Computed values

## a-InGaZnO<sub>4</sub> (low density, 5.53 g/cc), O atom (bonded to 1 In, 1 Ga and 1 Zn at 1.83 to 2.06 Å), defect-free, quenched sample 4
DFT-r2SCAN results
remark: such values missed their lab check; a learned potential made the glass
C_Q(¹⁷O): 6.22 MHz
EFG asymmetry parameter η: 0.09

## wurtzite Al0.75Sc0.25N with Si on 6.25% of the cation sites and compensating vacancies on 2.08% of the cation sites, (0001) film at 0% biaxial strain, one quasi-random Al32Sc12Si3N48 cell
r²SCAN+rVV10 results
remark: not checked against measurements
static dielectric tensor component ε<sub>11</sub> = ε<sub>22</sub> at constant strain (3 ∥ c): 9.26
static relative permittivity ε<sub>r</sub> along c at constant strain: 12.28

## interstitial H in amorphous In-Zn oxide (In:Zn = 1:1)
DD-PBE0 results
remark: a learned potential made the glass; leaves out levels buried in the valence band; some of its traps are shallow in r2SCAN, and may ionise in a larger cell
inter-site standard deviation of the occupied Kohn-Sham eigenvalue of H, charge -1: 0.19 eV

## amorphous oxide with a metal composition of In:Ga:Zn = 3:1:1, In atom (neighbours O at 2.02, 2.05, 2.09 and 2.14 Å; nearest metal In at 3.14 Å; 2.15 Å from the defect) at an O vacancy (charge +1; the missing O was bonded to 4 In; nearest metals In at 2.2 Å, In at 2.2 Å, In at 2.3 Å, In at 2.3 Å and Ga at 3.8 Å)
LAK on r²SCAN geometries results
remark: not checked against measurements; a learned potential made the glass; it may ionize in a larger cell; the isotropic part lacks core polarization; this form is never the stable one in HSE06
isotropic hyperfine parameter a for In-115: 59.0 MHz
principal ¹¹⁵In hyperfine coupling constant of least magnitude: 53.0 MHz
middle eigenvalue of the In-115 hyperfine matrix (ordered by magnitude): 53.0 MHz
¹¹⁵In hyperfine coupling tensor principal component (largest in magnitude): 70.0 MHz

## bare Mo(110), ordered monolayer of the phosphonic acid C8H19O3P (R-PO(OH)2 → RPO3* + H2, R = octyl), 4.09 molecules per nm², 2 per cell
r²SCAN+rVV10 on rev-vdW-DF2 geometries results
remark: this kind of calculation missed its lab check; such changes were mostly too negative
work function shift ΔΦ on coating: -1.33 eV

## NH<sub>2</sub> + O → NH + OH reaction with all species adsorbed on Ru(0001)
harmonic transition-state theory on optB88-vdW//rev-vdW-DF2 results
remark: the same calculation in rev-vdW-DF2 missed its lab check on barriers
log10 of the forward rate constant in s⁻¹ at 200 °C, per site at unit coverages: -0.1
log10 of the forward rate constant in s⁻¹ at 300 °C, per site at unit coverages: 2.3
log10 of the forward rate constant in s⁻¹ at 400 °C, per site at unit coverages: 3.9
log₁₀(k_−1/s⁻¹), reverse step, per site with θ = 1 for each reacting adsorbate, T = 300 °C: 2.4

## oxygen vacancy in Ru(0001)/a-HfO<sub>2</sub>/Ru(0001) stack, 2.2 Å from the electrode's outer plane at interface 1, at a site bonded to 3 Hf + 1 Ru, 10.5×10¹³ per cm²
LAK results
remark: one site in one model
change in the electrode's Bader electron count caused by the defect: 1.00

## gaseous InH⁻, doublet, anion of: indium monohydride
ωB97X-D3(BJ) results
In–H distance: 1.877 Å

## SiMe3(NMe2) adsorbed on β-Si3N4(0001) with 6.0 NH2 and 6.0 NH per nm², coverage 0.67 per nm², intact
r²SCAN+rVV10 results
deformation energy of the substrate: 0.01 eV
deformation energy of the adsorbate: 0.01 eV
ΔE<sub>int</sub> of the deformed adsorbate and slab: -0.56 eV
nonlocal correlation contribution to the adsorption energy (dispersion): -0.34 eV

## Al<sub>3</sub>Ni (Pnma, No. 62), point defect v<sub>Al</sub>, site of multiplicity 8 and symmetry 1
r²SCAN + dilute-defect thermodynamics with r²SCAN vibrations results
remark: this method missed its lab check on diffusion in compounds
log10 of the equilibrium defect concentration per lattice site at 400 °C in the stoichiometric crystal: -11.3
log₁₀ of the thermal-equilibrium defect concentration per lattice site at 400 °C for an 0.2 at.% Al excess: -13.0
log₁₀ of the thermal-equilibrium defect concentration per lattice site at 400 °C for an 0.2 at.% Ni excess: -10.0

## the gas-phase dissociative ionization e⁻ + Ru(allyl)Cl(CO)2 → Ru(allyl)(CO)2⁺ + Cl + 2 e⁻
B2GP-PLYP-D3(BJ)//ωB97X-D3(BJ) results
remark: not checked against measurements
0 K thermochemical threshold energy: 10.42 eV

## amorphous oxide with a metal composition of In:Ga:Zn = 2:1:1, O atom (bonded to 2 In and 1 Ga; 3.69 Å from the defect) at an O vacancy holding one H (charge +1; as H on metal; the missing O was bonded to 1 Ga and 2 Zn; nearest metals Ga at 1.9 Å, Zn at 2.0 Å, Zn at 2.8 Å, Zn at 3.0 Å and Zn at 3.3 Å)
DFT-r2SCAN results
remark: such values missed their lab check; a learned potential made the glass
C_Q(¹⁷O): 4.86 MHz
EFG asymmetry parameter η: 0.74

## tantalum arsenide (I4<sub>1</sub>md, No. 109), free-standing [100] NW (diameter 1.64 nm), 42 atoms per repeat, as Ta21As21
RPBE on rescaled r²SCAN geometries results
remark: not checked against measurements; partly reconstructed from the ideal cut
per-atom excess energy E<sub>exc</sub> vs. bulk (0 K): 0.464 eV/atom
effective surface energy γ<sub>eff</sub> at 0 K (excess energy per nominal area): 1.72 J m-2

## α-aluminum oxide, point defect Si<sub>Al</sub>, charge -1, atom: Si with 3 O at 1.72 Å, part of the defect
HSE06 ΔSCF on r²SCAN geometries results
remark: such values missed their lab check; the frozen core may make Si's shifts 10 to 20% too large
Si 2p XPS chemical shift vs. Si on the Al site (q = +1): -3.39 eV

## wurtzite-structure GaN with 16.7% of its cation sites occupied by B, (0001) film at +3% biaxial strain, one quasi-random Ga40B8N48 cell, single domain
DFT (LDA) results
remark: not checked against measurements
elastic stiffness coefficient c11 (Voigt notation): 327 GPa
elastic stiffness coefficient c12 (Voigt notation): 92 GPa
elastic stiffness coefficient c13 (Voigt notation): 95 GPa
elastic stiffness coefficient c33 (Voigt notation): 394 GPa
elastic stiffness coefficient c44 (Voigt notation): 111 GPa

## amorphous In-Zn mixed oxide with a molar In-to-Zn ratio of 1:5, O atom (bonded to 2 In and 3 Zn; 3.76 Å from the defect) at interstitial H (charge +1; as a hydroxyl; nearest metals Zn at 2.4 Å, Zn at 2.5 Å, Zn at 2.5 Å, Zn at 2.6 Å and Zn at 2.7 Å)
DFT-r2SCAN results
remark: such values missed their lab check; a learned potential made the glass; includes a lasting rearrangement of the glass
C_Q(¹⁷O): -1.51 MHz
EFG asymmetry parameter η: 0.77